Simulation summary

Al3Cu3NbNi3Ti2 (space group Imm2) by r²SCAN → density of states within about 0.4 eV of the Fermi level 0.353 states/eV per atom, shear modulus (Hill average) 68.24 GPa, Young's modulus (Hill average) 180.7 GPa, energy of mixing from TiNiCuAl and NbNiCuAl in the F-43m structure -15.73 meV/atom, Poisson's ratio (Hill average) 0.324, longitudinal speed of sound in a polycrystal 6.247 km/s
HfIrGe (space group P63mc), (11-20) surface, 10.6 Å film by LDA (remark: doubtful: it includes the strain energy of another functional's geometry) → surface energy 1.68 J/m²
ordered SnS1.5Se0.5 (space group Cm) by r2SCAN+D3(BJ) → mean spacing of the layers 6.035 Å
Sc2ZrAlC (space group P4/mmm), P substituting for C, 1 in 6 by MS1 (remark: doubtful: it includes the strain energy of another functional's geometry) → substitution energy 0.42 eV